GGA-PBEsol predicts that Fe4Co4PtNi [Amm2] (-3% uniaxial strain along [001]) has a longest Fe bond length in the first coordination shell of 2.553 Å and an average transverse strain of 1.133 %. MACE-MPA-0 (machine-learned potential) gives Mn<sub>6</sub>FeGaC<sub>2</sub> [Fm-3m] a bulk modulus B of 130 GPa. MACE-MPA-0 (machine-learned potential) gives Ag2BeGeSe4 [Aem2] a polycrystalline transverse sound velocity of 1.499 km/s and a Debye temperature from elastic wave velocities of 174.6 K. r2SCAN meta-GGA gives CuInSn [P4mm] (at p = 4 GPa) a volume of 19.7 Å³/atom.